According to r2SCAN meta-GGA, MgO has an elastic constant C44 of 159 GPa and an elastic constant C66 of 159 GPa. Experimentally, it has a C44 of 156 GPa (cubic, single crystal, 298 K).